Q: What does HSE06 on r²SCAN geometries give for an O atom (bonded to 2 Ga and 1 Zn; 3.97 Å from the defect) at an O vacancy (charge 0; the missing O was bonded to 1 Ga and 2 Zn; nearest metals Ga at 1.5 Å, Zn at 1.5 Å, Zn at 2.1 Å, Ga at 3.2 Å and Zn at 3.4 Å) in a-GaZnO (Ga:Zn = 1:2) (remark: such values missed their lab check; a learned potential made the glass)?
A: The ¹⁷O quadrupolar coupling constant C_Q is 5.19 MHz.

Task: estimate the DFT (r2SCAN) result for a nearest-neighbor Liᵢ–Mg_{Ga} pair in zinc blende gallium arsenide (F4̄3m) (charge 0, C2v symmetry, local vibrational mode: the 5th highest of 6, shared by the defect's Mg and Li).
Answer: harmonic isotope shift for ⁷Li → ⁶Li substitution at the defect Li site 2.9 cm^-1 and harmonic isotopic frequency shift on replacing ²⁴Mg with ²⁶Mg at the defect's Mg site -7.7 cm^-1

Q: What does r²SCAN+rVV10 give for the ligand transfer Cl* + Hhfac → hfac* + HCl, which hands hfac to a top Ga atom (originally bonded to 3 N and 2 Cl) on GaN (0001) slab carrying 0.75 Cl per top Ga (in-plane supercell area: 1.05 nm2) (remark: this method missed its lab check on barriers; a higher saddle may lie on the way; a lower path may exist; other bonds change too; the polar slab has an unscreened field)?
A: The reverse activation barrier relative to the adsorbed products is 0.37 eV.

Q: What does DFT (r2SCAN) give for Li on Zn's site next to Li on Zn's site in zinc-blende ZnSe (F-43m) (charge 0, Cs symmetry)?
A: The ⟨d(Li–Se)⟩ over 2 neighbours for the defect's Li with the shorter nearest Se separation (64-site supercell, one k-point) is 2.374 angstrom, the mean distance from Li to 3 Se neighbours for the defect's Li with the longer distance to its nearest Se, 64-site cell, one k-point is 2.435 angstrom and the total magnetic moment (spin contribution) is 0 μB.

Q: What does HSE06-D3(BJ)//r²SCAN+rVV10 with a ωB97M-V cluster correction give for the etch step Br2(g) → Br (held as an anion, near the surface but with no covalent bond to it) + Br (on the site's own Ge and its neighbour Ge), with the surface's Ge-Ge parted (the first reaction of Br2 near the Ge-Ge back bond of (*Ge)(*GeH)2GeBr) on Ge(110) with a full layer of H, one on each top Ge atom (in-plane supercell area: 1.36 nm2) (remark: not checked against measurements)?
A: The adsorption energy before reaction (negative if bound) is -0.30 eV and the ΔE_rxn (separated reactants → product) is 0.59 eV.

Task: estimate the r²SCAN with a full core hole result for an O atom (neighbours Ga at 1.84 Å (which has 4 O), Ga at 1.84 Å (4 O), Ga at 1.96 Å (5 O); 2.37 Å from the defect) at an O vacancy (charge +2; the missing O was bonded to 3 Ga; nearest metals Ga at 2.1 Å, Ga at 2.3 Å, Ga at 2.7 Å, Ga at 2.7 Å and Ga at 3.8 Å) in amorphous In-Ga oxide (In:Ga = 1:5) (remark: such values missed their lab check; a learned potential made the glass).
Answer: chemical shift of the O K absorption edge onset vs. the same atom with the defect absent 0.43 eV and O K-edge XAS centroid shift vs. the same atom in the defect-free structure 0.26 eV

Q: What does DFT (r2SCAN) give for cubic SrTiO₃ (Pm-3m) with W/(W+Ti) = 3.7% (6.2×10²⁰ cm⁻³) (periodically doped with neutral impurities, r2SCAN cell parameters from before doping, excluding SOC) (remark: not checked against measurements)?
A: The v_doped/v_undoped (band velocity at the Fermi surface, supercell folding corrected) is 1.03, the spectral weight of the unfolded band at the Fermi surface is 70 %, the W character of the band at the Fermi surface is 9.0 % and the site-projected band weight at the Fermi surface (replaced atom, before doping) is 3.6 %.

Q: What does r²SCAN+rVV10//rev-vdW-DF2 give for the reaction MoBr* + H* → Mo* + HBr* on Mo/Si-terminated tetragonal MoSi2(110) (remark: the same calculation in rev-vdW-DF2 missed its lab check; a lower path, on which other bonds change too, may exist)?
A: The activation energy relative to the separately adsorbed reactants is 2.24 eV.

Task: estimate the r²SCAN+rVV10 result for an isolated copper adatom on the (111) surface of silver subjected to 3% tensile biaxial strain.
Answer: nearest-neighbour distance to Ag at the saddle point for the most facile hop 2.46 angstrom, adatom z coordinate at the saddle point of the easiest hop, with the clean surface's topmost atom at z = 0 1.74 angstrom, net atomic charge from Bader analysis at the saddle of the easiest hop 0.03 e and magnitude of the adatom's Hirshfeld magnetic moment (spin only) at the easiest hop's transition state 0.00 μB

Task: estimate the PBEsol on HSE06 geometries result for Ti on Si's site next to interstitial O in 4H-SiC (P63mc) (4H polytype, charge +1, spin 1/2, on the quasi-cubic site of Si, about Cs symmetry, nucleus: Si with 4 C at 1.84 to 1.88 Å, 1.84 Å from the atom with the most spin, mean of 2 alike).
Answer: Voronoi atomic spin population ρ 0.007 electrons

Task: estimate the DFT (r2SCAN) result for interstitial H near the interface of Al2O3 on 4H-SiC(0001) (2.4 Å into the amorphous Al2O3 from interface 2, the C face, (000-1), of 4H-SiC against Al2O3, bonded to 1 O at charge +1, bonded to 2 Al at charge -1, Fermi level at the VBM of 4H-SiC, against H2 molecules) (remark: one site in one model; its depth differs with its charge; not checked against measurements).
Answer: formation energy (q = +1) -0.96 eV and formation energy (q = -1) 1.67 eV

Q: What does r²SCAN+rVV10 on rev-vdW-DF2 geometries give for an ordered monolayer of the carboxylic acid C5H10O2 (R-COOH → RCOO* + ½ H2, R = butyl) on clean Ta(110) (remark: this kind of calculation missed its lab check; at one density or more, a carboxylate has bent over, and binds through its carbon too)?
A: The surface density that minimises the energy per adsorbed molecule (3.72, 4.35 and 5.21 compared) is 3.72 molecules/nm².

Q: What does RPBE on rescaled PBEsol geometries give for a large monolayer-high island on the (0001) surface of Co (cobalt) (P6₃/mmc) (unreconstructed, 0 K equilibrium island shape from close-packed A- and B-type steps taken in turn and the open step running along [11̄00]) (remark: the same calculation in r2SCAN+rVV10 missed its lab check)?
A: The island aspect ratio (maximum width/minimum width) is 1.10, the proportion of the island's periphery along the close-packed A and B steps in alternation is 82 % and the fraction of the island perimeter made up of open steps along [11̄00] is 18 %.

Q: What does PBEsol on HSE06 geometries give for N on O's site next to N on O's site in anatase TiO2 (I41/amd) (charge +1, spin 1/2, about Cs symmetry, nucleus: Ti with 4 O at 1.84 to 1.93 Å and 2 N at 1.90 to 2.23 Å, 2.23 Å from the atom with the most spin) (remark: not checked against measurements; this charge is never the stable one)?
A: The quadrupole coupling constant eQV_zz/h for titanium-47 is 6.91 MHz.

Q: What does HSE06-D3(BJ)//r²SCAN+rVV10 give for the reaction N-H* + MgCp2 → N-Mg(C5H5)* + CpH (first ligand exchange) on α-cristobalite SiO2(101) with 4.9 NH2 per nm² (1.63 nm² cell) (remark: the surface is metastable, as it has a lower form)?
A: The calculated thin-slab band gap including surface states before the reaction is 6.05 eV, the vacuum-aligned highest occupied eigenvalue of the initial slab is -6.70 eV, the E_LUMO − E_vac of the slab before reaction is -0.64 eV, the calculated gap between the highest occupied and lowest unoccupied levels of the reacted thin slab (surface states included, any gaseous product removed) is 4.85 eV, the highest occupied level of the slab relative to the vacuum level after the reaction and removal of any gaseous product is -5.90 eV and the lowest unoccupied energy level of the product slab with respect to vacuum, without any gaseous by-product is -1.05 eV.

Q: What does r²SCAN+rVV10 give for H_{Se} in rock salt lead selenide (Fm3̄m)?
A: The QTAIM charge of the H atom with the defect in the +1 charge state is -0.44 e.